Formula	Symmetry	System	Theory	Average isomer shift relative to CaSnO3 or SnO2 [mm/s]
NiSn8Y4	Pmm2	Mössbauer hyperfine parameters of 119Sn	DFT (r2SCAN)	2.07
IrNiSn2	Pmma	Mössbauer hyperfine parameters of 119Sn	DFT (r2SCAN)	1.73
In3Sn3Sr2	Pmmm	Mössbauer hyperfine parameters of 119Sn	DFT (r2SCAN)	2.52
Ca3Al2Sn4	C2/m	119Sn Mössbauer spectrum	DFT (r2SCAN)	1.99
RuIr2Sn7	Fmm2	119Sn Mössbauer spectrum	DFT (r2SCAN)	1.94
AgCa2Sn2	C2/m	Mössbauer hyperfine parameters of 119Sn	DFT (r2SCAN)	1.92
Ba3In7Sn4	C2/m	Mössbauer hyperfine parameters of 119Sn	DFT (r2SCAN)	2.24
Pd2Sn2Sr	P2_1/m	Mössbauer hyperfine parameters of 119Sn	DFT (r2SCAN)	1.86
RhSc2Sn6	Cmmm	Mössbauer hyperfine parameters of 119Sn	DFT (r2SCAN)	2.04
Po6Sn5	C2/m	Mössbauer hyperfine parameters of 119Sn	r2SCAN+rVV10	3.07
Sn5SrTe7	Cmcm	Mössbauer hyperfine parameters of 119Sn	r2SCAN+rVV10	3.13
AuBa2Sn2Zn	P-6m2	Mössbauer hyperfine parameters of 119Sn	DFT (r2SCAN)	1.88
BiGaSn2	R3m	Mössbauer hyperfine parameters of 119Sn	r2SCAN+rVV10	2.62
S12Sn5Tl4	P-1	Mössbauer hyperfine parameters of 119Sn	r2SCAN+rVV10	1.23
Ba2InSn2	C2/m	Mössbauer hyperfine parameters of 119Sn	DFT (r2SCAN)	2.12
Sr2Ag4AlSn3	P-4m2	119Sn Mössbauer spectrum	DFT (r2SCAN)	1.93
Pd12Sn7Y2	P-3	Mössbauer hyperfine parameters of 119Sn	DFT (r2SCAN)	1.68
BaLaSn3	Cmcm	119Sn Mössbauer spectrum	DFT (r2SCAN)	2.16
Cs2RbSnF6	R-3m	119Sn Mössbauer spectrum	DFT (r2SCAN)	2.09
Rh4SbSn3	Pm	Mössbauer hyperfine parameters of 119Sn	DFT (r2SCAN)	1.74
PrCu2Sn2	P4/nmm	119Sn Mössbauer spectrum	DFT (r2SCAN)	1.80
BaO24P6Sn4	R-3	Mössbauer hyperfine parameters of 119Sn	DFT (r2SCAN)	-0.29
Co8Sn4Y3	P6_3mc	Mössbauer hyperfine parameters of 119Sn	DFT (r2SCAN)	1.53
CaIn6Sn5	Immm	Mössbauer hyperfine parameters of 119Sn	DFT (r2SCAN)	2.75
Ca2MgSn5	Pbam	Mössbauer hyperfine parameters of 119Sn	DFT (r2SCAN)	2.48
CaO3Sn	C2/c	Mössbauer hyperfine parameters of 119Sn	DFT (r2SCAN)	0.04
Mn6Sn6Y	P6/mmm	Mössbauer hyperfine parameters of 119Sn	DFT (r2SCAN)	1.93
ordered Au2In0.5Ga0.5Sn	Imma	Mössbauer hyperfine parameters of 119Sn	DFT (r2SCAN)	2.50
Ir3MgSn4Sr2	P-4m2	Mössbauer hyperfine parameters of 119Sn	DFT (r2SCAN)	1.67
InSn4	Immm	Mössbauer hyperfine parameters of 119Sn	DFT (r2SCAN)	2.94
La2Rh3CuSn4	P-4m2	119Sn Mössbauer spectrum	DFT (r2SCAN)	1.68
La2Ni2Sn3	Cmcm	Mössbauer hyperfine parameters of 119Sn	DFT (r2SCAN)	1.89